DFT results

When the copper gold tin antimonide CuAuSn₂Sb₂ (P4̄m2) is calculated with HSE06, the ΔH_mix relative to AuSnSb (F4̄3m) and CuSnSb (F4̄3m) is 11.51 meV per atom.